Simulation summary

alpha-quartz SiO2, O_i–C_Si center, charge 0, C1 symmetry, local vibrational mode: the 5th highest of 5, in a phonon gap; r2SCAN meta-GGA (remark: may lie within the host's longitudinal optical band); mode kinetic energy fraction on the defect C: 0.05; kinetic energy distribution (KED) fraction for the more weakly contributing of 2 O atoms located 1.38 Å from the defect C: 0.03